DFT results

Pt6In5B2 in P-62m, hexagonal was studied in r²SCAN, where its imaginary part of the interband dielectric function at 3 eV equals 15 and its imaginary part of the interband dielectric function at 5 eV equals 8.4.